Computed values

MACE-MPA-0 (machine-learned potential) gives a Sb-on-Te substitution (SbTe) (site 1 of 2) in Cd6SSe3Te2 (Pm) (substitution level 1/8) a substitution energy of 1.27 eV.
HSE gives an In-on-Y substitution (InY) in Y2C3N6 (R-3c) (substitution level 1/8) (remark: doubtful: it includes the strain energy of another functional's geometry) a substitution energy of 5.25 eV.